Formula & Symmetry & Functional & n(E ⊥ c) at 589 nm & Index of refraction along c at a wavelength of 589 nm \\
\hline
SrSb$_{2}$O$_{6}$ & P6$_{3}$/mcm & r²SCAN shifted to the HSE06 gap & 1.82 & 1.77 \\